{"formula": "FeBi2F8", "sg": "#12", "case": "+1% biaxial strain in the (001) plane", "xc": "PET-OMat-S (machine-learned potential)", "energy relative to the unstrained structure [meV per atom]": 1.047, "direction-averaged in-plane stress σip (positive for tension) [GPa]": 1.100}